Calculated properties

crystal, space group, method, ΔEf [eV per atom]
Cd2ZnTe3, Pm, PBEsol+D3, -0.24